Computed values

According to PET-OMat-S (machine-learned potential), InAlN2 in P3m1 (-1.5% [0001] uniaxial strain) has an E_strained − E_unstrained of 2.357 meV atom⁻¹ and a uniaxial stress σ (positive in tension) of -3.680 GPa.

According to DFT (PBEsol), LiGaGe-type LiZnSb has a lowest optical phonon frequency at Γ (imaginary shown as negative) of 61.46 cm⁻¹, a directionally averaged lattice thermal conductivity κL at 300 K of 2.463 W m⁻¹ K⁻¹, a lattice thermal conductivity κ⊥ (normal to c) at 300 K of 2.189 W m⁻¹ K⁻¹, a c-axis κ_lat at 300 K of 3.012 W m⁻¹ K⁻¹ and a mean phonon thermal conductivity κph at 300 K, excluding phonon-isotope scattering of 2.479 W m⁻¹ K⁻¹.

According to DFT (PBEsol), RbIn2 in Imma (on the lattice of CsIn2) (remark: without LO-TO splitting) has a top zone-centre optical mode of 111 cm⁻¹.

At the PBEsol+DMFT level, LaFe2Ge in R-3m shows a maximum dynamically screened moment of a d shell in the paramagnetic state of 1.352 Bohr magnetons, a maximum instantaneous local moment of a d shell of 2.120 Bohr magnetons and a quasiparticle mass enhancement of 3.376.